Calculated properties

| Crystal | Case | Functional | Remark | log10 of the site-normalized net reaction rate in s⁻¹ at 150 °C, with competing channels neglected | log10 of the site-normalized net reaction rate in s⁻¹ at 250 °C, with competing channels neglected | log10 of the site-normalized net reaction rate in s⁻¹ at 350 °C, with competing channels neglected |
|---|---|---|---|---|---|---|
| amorphous SiO2 with 4.1 OH per 100 Å² of surface | reaction O-H* + Ta(NMe2)5 → O-Ta(NMe2)4* + HNMe2 (Ta(NMe2)5 = pentakis(dimethylamido)tantalum) at a full inhibitor layer of acetic acid (bound by AcOH + OH* → C2H3O2* + H2O; 3.4 per nm²), less one molecule per cell,, 1.45 nm² cell, gas at 10 Pa | transition-state theory on ωB97M-V//r²SCAN+rVV10 | not checked against measurements; from a constrained structure, not a true saddle; one patch of a glass that a learned potential made; the slab has a lower form; with estimated vibrations | 2.2 | 0.9 | 0.1 |